Calculations on Ca3Mg4 [P63/m, hexagonal] with r2SCAN meta-GGA yield a bare conduction-electron plasma energy Ep of 3.65 eV, a lowest bare plasma energy over all polarisations of 3.57 eV, a ħω of the lowest plasmon of 9.69 eV, a LSPR quality factor −ε′/ε″ (λ = 633 nm) of 2.1, a percentage of solar radiation absorbed by an opaque slab of 19 % and a light transmittance τv of a 10 nm layer of 50 %.
With r2SCAN meta-GGA, we obtain for In2GaSn [P4/mmm] a bare conduction-electron plasma energy Ep of 9.77 eV, a lowest bare plasma energy over all polarisations of 9.55 eV, a ħω of the lowest plasmon of 12.08 eV, a LSPR quality factor −ε′/ε″ (λ = 633 nm) of 1.9, a percentage of solar radiation absorbed by an opaque slab of 12 % and a light transmittance τv of a 10 nm layer of 11 %.
Calculations on CdPd2Zr [Fm-3m, cubic] with r2SCAN meta-GGA yield a bare conduction-electron plasma energy Ep of 5.20 eV, a ħω of the lowest plasmon of 12.00 eV, a percentage of solar radiation absorbed by an opaque slab of 41 %, a light transmittance τv of a 10 nm layer of 38 % and an average interband dielectric loss factor ε″ over the 800–2500 nm band of 30.
With r2SCAN meta-GGA, we obtain for Ag3Al4GaSr2 [P-4m2, tetragonal] a bare conduction-electron plasma energy Ep of 5.17 eV, a lowest bare plasma energy over all polarisations of 3.99 eV, a ħω of the lowest plasmon of 12.02 eV, a LSPR quality factor −ε′/ε″ (λ = 633 nm) of 0.54, a percentage of solar radiation absorbed by an opaque slab of 33 % and a light transmittance τv of a 10 nm layer of 30 %.
With r2SCAN meta-GGA, we obtain for Ir2ScY2 [P4/mbm, tetragonal] a bare conduction-electron plasma energy Ep of 2.81 eV, a ħω of the lowest plasmon of 11.90 eV, a percentage of solar radiation absorbed by an opaque slab of 42 %, a light transmittance τv of a 10 nm layer of 21 %, a spectral width of the indefinite-permittivity range of 0.00 eV and an average interband dielectric loss factor ε″ over the 800–2500 nm band of 41.
Calculations on BaBi2Ni2 [C2/m, monoclinic] with r2SCAN meta-GGA yield a bare conduction-electron plasma energy Ep of 3.33 eV, a lowest bare plasma energy over all polarisations of 2.76 eV, a ħω of the lowest plasmon of 11.25 eV, a percentage of solar radiation absorbed by an opaque slab of 52 %, a light transmittance τv of a 10 nm layer of 40 % and a spectral width of the indefinite-permittivity range of 0.00 eV.
Calculations on AuY3Zn8 [R3m, rhombohedral] with r2SCAN meta-GGA yield a bare conduction-electron plasma energy Ep of 3.21 eV, a lowest bare plasma energy over all polarisations of 2.90 eV, a ħω of the lowest plasmon of 13.21 eV, a LSPR quality factor −ε′/ε″ (λ = 633 nm) of 0.39, a percentage of solar radiation absorbed by an opaque slab of 34 % and a light transmittance τv of a 10 nm layer of 23 %.
Calculations on MgNi10P3 [Fm-3m, cubic] with r2SCAN meta-GGA yield a bare conduction-electron plasma energy Ep of 2.31 eV, a ħω of the lowest plasmon of 20.17 eV, a LSPR quality factor −ε′/ε″ (λ = 633 nm) of 0.35, a percentage of solar radiation absorbed by an opaque slab of 42 %, a light transmittance τv of a 10 nm layer of 31 % and an average interband dielectric loss factor ε″ over the 800–2500 nm band of 43.
With r2SCAN meta-GGA, we obtain for S5SbSc6 [C2/m, monoclinic] a bare conduction-electron plasma energy Ep of 3.68 eV, a lowest bare plasma energy over all polarisations of 3.11 eV, a ħω of the lowest plasmon of 19.11 eV, a LSPR quality factor −ε′/ε″ (λ = 633 nm) of 0.32, a percentage of solar radiation absorbed by an opaque slab of 46 % and a light transmittance τv of a 10 nm layer of 66 %.
Calculations on Ca2ZrIr3 [P63/mmc] with r2SCAN meta-GGA yield a bare conduction-electron plasma energy Ep of 3.75 eV, a lowest bare plasma energy over all polarisations of 3.66 eV, a ħω of the lowest plasmon of 12.31 eV, a LSPR quality factor −ε′/ε″ (λ = 633 nm) of 0.05, a percentage of solar radiation absorbed by an opaque slab of 43 % and a light transmittance τv of a 10 nm layer of 25 %.
Calculations on AuCTaTi2 [P4/mmm, tetragonal] with r2SCAN meta-GGA yield a bare conduction-electron plasma energy Ep of 2.93 eV, a lowest bare plasma energy over all polarisations of 2.64 eV, a ħω of the lowest plasmon of 9.49 eV, a percentage of solar radiation absorbed by an opaque slab of 49 %, a light transmittance τv of a 10 nm layer of 18 % and a spectral width of the indefinite-permittivity range of 0.00 eV.
With r2SCAN meta-GGA, we obtain for GeTi3 [Pm-3m, cubic] a bare conduction-electron plasma energy Ep of 3.61 eV, a ħω of the lowest plasmon of 17.52 eV, a percentage of solar radiation absorbed by an opaque slab of 39 %, a light transmittance τv of a 10 nm layer of 24 % and an average interband dielectric loss factor ε″ over the 800–2500 nm band of 51.